{"compound": "monoclinic HfO2", "space_group": "P2_1/c", "system": "La replacing Hf next to S replacing O", "method": "r2SCAN", "remark": "a level of La_Hf–S_O may be missing", "metastable transition level above valence band (+2/+1) [eV]": 0.53, "metastable transition level above valence band (+1/0) [eV]": 1.75, "metastable transition level above valence band (0/-1) [eV]": 1.28}